Compound & Space group & Case & Method & Remark & Result \\
\hline
Cd5HgSSe5 & R3 & - & WC & - & atomic volume 27 Å³ per atom \\
YSc2 & R-3m & - & optB86b-vdW & - & heat of formation 0.0 eV atom⁻¹ \\
Hf5Cr & Cmmm & on the lattice of Ti5Cr & r2SCAN & without LO-TO splitting & top zone-centre optical mode 275 cm⁻¹ \\
TiNbSi2 & Immm & - & AM05 & - & DOS within ~0.2 eV of E_F 0.481 states/eV per atom; Fermi velocity averaged over the Fermi surface 5.449 10⁵ m/s \\
Mg5TaO6 & C2/m & - & LDA & doubtful: a missing or small moment may come from starting with too little spin, or none & DOS within ~0.4 eV of E_F 0.536 states/eV per atom \\
IrRu3 & Pm-3m & - & HSE06 & - & computed band gap E_g 0.0 eV \\
half-Heusler TaIrGe & - & - & PET-OMAD-S (machine-learned potential) & - & bulk modulus K 228 GPa \\
NaZr2BiTe2 & R-3m & - & MACE-MPA-0 (machine-learned potential) & - & frequency of the lowest Γ-point optical mode (negative values denote imaginary frequencies) 66.89 cm⁻¹ \\
cobalt(III) bromide & C2/m & - & rVV10 & - & atomic volume 25 Å³ per atom \\
PrIrPt & Imma & - & r2SCAN & - & heat of formation -1.0 eV atom⁻¹ \\
CsCu2VS4 & Ama2 & - & PBEsol & - & polycrystalline transverse sound velocity 1.743 km s⁻¹; elastic Debye temperature θ_D 203.2 K \\
Li2AcAlSe3S & Cm & - & r2SCAN & - & hole effective mass (harmonic mean over directions) 0.670 m_0 \\
La5AgS8 & I-4 & - & PBEsol & - & computed E_g^dir 1.769 eV \\
lutetium niobate & I4_1/amd & at a pressure of 6 GPa & PET-OMAD-S (machine-learned potential) & - & atomic volume 14 Å³ per atom \\
AuBe5-type ZrNi5 & - & - & HSE06 & without LO-TO splitting & top zone-centre optical mode 403 cm⁻¹ \\
Sc2WN4 & Fddd & - & HSE06 & - & computed band gap E_g 1.7 eV \\